{"formula": "Y3Au4Ge2Si2", "sg": "Immm, orthorhombic", "xc": "r2SCAN", "ε1 at 633 nm": 8.9, "imaginary dielectric function ε2(633 nm)": 21}
{"formula": "zirconium nickel ruthenium boride (ZrNiRu2B)", "sg": "P4/mmm, tetragonal", "xc": "r2SCAN", "ε1 at 633 nm": 17, "imaginary dielectric function ε2(633 nm)": 23}
{"formula": "CrFeAs", "sg": "P-62m", "xc": "r2SCAN", "ε1 at 633 nm": 6.1, "imaginary dielectric function ε2(633 nm)": 17}
{"formula": "BaCuBi3", "sg": "Pmn21", "xc": "r²SCAN+rVV10", "ε1 at 633 nm": -6.8, "imaginary dielectric function ε2(633 nm)": 17}
{"formula": "Sr-Pt compound Sr4Pt", "sg": "Cmce, orthorhombic", "xc": "r²SCAN+rVV10", "ε1 at 633 nm": -6.7, "imaginary dielectric function ε2(633 nm)": 7.0}
{"formula": "Ca-Pd-Pt compound Ca2PdPt", "sg": "Fm-3m, cubic", "xc": "r2SCAN", "ε1 at 633 nm": -14, "imaginary dielectric function ε2(633 nm)": 12}
{"formula": "Ca-Mg-Ga compound CaMg2Ga", "sg": "P4/nmm, tetragonal", "xc": "r2SCAN", "ε1 at 633 nm": -16, "imaginary dielectric function ε2(633 nm)": 23}
{"formula": "yttrium cobalt boride (Y2Co5B4)", "sg": "Fmmm, orthorhombic", "xc": "r2SCAN", "ε1 at 633 nm": -0.33, "imaginary dielectric function ε2(633 nm)": 18}
{"formula": "Mg-Ag-Zn compound Mg6AgZn2", "sg": "P-3m1, trigonal", "xc": "r2SCAN", "ε1 at 633 nm": -32, "imaginary dielectric function ε2(633 nm)": 19}
{"formula": "Ca-La-Ni-Ga compound CaLaNi2Ga4", "sg": "Amm2, orthorhombic", "xc": "r2SCAN", "ε1 at 633 nm": -1.9, "imaginary dielectric function ε2(633 nm)": 15}
{"formula": "Zr8CO3", "sg": "C2/m, monoclinic", "xc": "r2SCAN", "ε1 at 633 nm": 2.7, "imaginary dielectric function ε2(633 nm)": 17}
{"formula": "Li(O2)4", "sg": "R-3m, rhombohedral", "xc": "r²SCAN+rVV10", "ε1 at 633 nm": 2.1, "imaginary dielectric function ε2(633 nm)": 0.03}